Computed values

formula & case & theory & remark & dissociation energy at 0 K [eV] \\
\hline
gas-phase dissociation PhCOOH⁻ → C7H5O2⁻ (SMILES [O]C(=O)c1ccccc1) + H & parent molecule: benzoic acid & ωB97M-V//ωB97X-D3(BJ) & not checked against measurements & 1.25 \\
gas-phase dissociation F3NO⁺ (in loosely held pieces) → NF3⁺ + O & - & ωB97M-V//ωB97X-D3(BJ) & not checked against measurements & 2.86 \\
loss of neutral CO from ZrF$_{4}$(CO)⁻ to form ZrF$_{4}$⁻ in the gas phase & - & ωB97M-V//ωB97X-D3(BJ) & not checked against measurements & 0.79 \\
loss of neutral OH from TiCl$_{2}$(OH)$_{2}$⁻ to form TiCl$_{2}$(OH)⁻ in the gas phase & - & ωB97M-V//ωB97X-D3(BJ) & not checked against measurements; unsure, as CCSD(T) disagrees; a structure keeps a stray imaginary mode & 4.77 \\
unimolecular decomposition RhH(OAc)$_{2}$⁻ → H⁻ + Rh(OAc)$_{2}$ in vacuum & - & ωB97M-V//ωB97X-D3(BJ) & not checked against measurements & 3.37 \\
unimolecular decomposition BF$_{2}$I⁻ → I⁻ + BF$_{2}$ in vacuum & - & ωB97M-V//ωB97X-D3(BJ) & not checked against measurements & 0.84 \\
the gas-phase dissociation SiMeF2⁻ → SiF2⁻ + CH3 & - & ωB97M-V//ωB97X-D3(BJ) & not checked against measurements & 3.15 \\
gas-phase dissociation Ir(thd)(CO)⁺ → Ir(CO)⁺ + thd & thd: 2,2,6,6-tetramethyl-3,5-heptanedionato & ωB97M-V//ωB97X-D3(BJ) & not checked against measurements & 4.85 \\
gas-phase dissociation ScCl2(SMe)⁻ → ScCl2 + SMe⁻ & - & ωB97M-V//ωB97X-D3(BJ) & not checked against measurements; unsure, as CCSD(T) disagrees & 3.46 \\
gas-phase fragmentation [HfCl(NH$_{2}$)$_{2}$]⁺ → [HfCl(NH$_{2}$)]⁺ + NH$_{2}$ & - & ωB97M-V//ωB97X-D3(BJ) & not checked against measurements & 4.94 \\
gas-phase dissociation BMe3(PH3)⁻ (in loosely held pieces) → BMe2(PH3)⁻ + CH3 & - & ωB97M-V//ωB97X-D3(BJ) & not checked against measurements; the ion is at best metastable; a dipole-bound anion wouldn't show in this basis & 3.10 \\
gas-phase dissociation AlMe2(NEt2)⁺ → AlMe2 + NEt2⁺ (rearranged) & - & ωB97M-V//ωB97X-D3(BJ) & not checked against measurements & 1.77 \\
the gas-phase dissociation CHClI2⁻ (in loosely held pieces) → CHClI⁻ + I & - & ωB97M-V//ωB97X-D3(BJ) & not checked against measurements & 1.67 \\
the gas-phase dissociation Cu(dmap)2⁻ (rearranged) → Cu(dmap)⁻ + dmap & dmap: 1-dimethylamino-2-propoxo & ωB97M-V//ωB97X-D3(BJ) & not checked against measurements & 4.26 \\
gas-phase reaction SiFCl$_{2}$I⁻ → SiFCl$_{2}$⁻ + I & - & ωB97M-V//ωB97X-D3(BJ) & not checked against measurements & 1.36 \\
gas-phase dissociation CH2SiMe3⁺ (rearranged) → CH3Si(CH)(CH3)2⁺ (rearranged) + H & parent molecule: trimethylsilylmethyl radical & ωB97M-V//ωB97X-D3(BJ) & not checked against measurements & 3.72 \\
gas-phase dissociation Ir(acac)(C4H6)⁻ → Ir(acac)⁻ + 1,3-C4H6 & acac: acetylacetonato, ligand: butadiene & ωB97M-V//ωB97X-D3(BJ) & not checked against measurements; a ground state's spin is unsure & 3.50 \\
unimolecular decomposition SeO$_{2}$Br⁻ → Br⁻ + SeO$_{2}$ in vacuum & - & ωB97M-V//ωB97X-D3(BJ) & not checked against measurements & 1.35 \\
gas-phase dissociation La(tBu)Cl2⁺ (rearranged) → La(tBu)Cl⁺ (rearranged) + Cl & - & ωB97M-V//ωB97X-D3(BJ) & not checked against measurements & 3.52 \\
dissociation of gaseous GeOI$_{2}$⁺ into isomerized GeOI⁺ and atomic I & - & ωB97M-V//ωB97X-D3(BJ) & not checked against measurements & 0.46 \\
gas-phase dissociation HfCpMe3⁺ → HfMe3 + Cp⁺ & - & ωB97M-V//ωB97X-D3(BJ) & not checked against measurements & 4.71 \\
unimolecular decomposition of isolated Zn(SH)⁻ to SH⁻ and atomic Zn & - & ωB97M-V//ωB97X-D3(BJ) & not checked against measurements & 0.70 \\
gas-phase dissociation Si(NH2)(NMe2)3⁺ → Si(NH2)(NMe2)2 + NMe2⁺ & - & ωB97M-V//ωB97X-D3(BJ) & not checked against measurements; a ground state's spin is unsure; the ion is taken intact, though it has a lower isomer & 5.89 \\
gas-phase reaction TiOI$_{2}$⁻ → TiOI⁻ + I & - & ωB97M-V//ωB97X-D3(BJ) & not checked against measurements; unsure, as CCSD(T) disagrees & 4.21 \\
gas-phase fragmentation [CF$_{3}$CF$_{2}$CH$_{3}$]⁺ → [CH$_{3}$CF$_{2}$]⁺ + CF$_{3}$ & parent molecule: 1,1,1,2,2-pentafluoropropane & ωB97M-V//ωB97X-D3(BJ) & not checked against measurements & 0.38 \\
gas-phase dissociation Zr(NH2)3(NMe2)⁺ → Zr(NH2)3⁺ + NMe2 & - & ωB97M-V//ωB97X-D3(BJ) & not checked against measurements & 2.35 \\
gas-phase dissociation SiPhF2⁻ → SiF2⁻ + Ph & - & ωB97M-V//ωB97X-D3(BJ) & not checked against measurements & 3.81 \\
unimolecular decomposition BeCl$_{2}$⁻ → Cl⁻ + BeCl in vacuum & - & ωB97M-V//ωB97X-D3(BJ) & not checked against measurements & 2.25 \\
the gas-phase dissociation RuCp(SiH3)(CO)2⁺ → Ru(SiH3)(CO)2⁺ (rearranged) + Cp & - & ωB97M-V//ωB97X-D3(BJ) & not checked against measurements & 3.79 \\
gas-phase dissociation SnMe2(OH)⁺ → SnMe2⁺ + OH & - & ωB97M-V//ωB97X-D3(BJ) & not checked against measurements & 3.86 \\
gas-phase dissociation Hf(vinyl)Cl3⁻ → Hf(vinyl)Cl2⁻ + Cl & - & ωB97M-V//ωB97X-D3(BJ) & not checked against measurements & 4.93 \\
gas-phase dissociation SiH2(NEtMe)⁺ → SiH(NEtMe) + H⁺ & - & ωB97M-V//ωB97X-D3(BJ) & not checked against measurements & 9.37 \\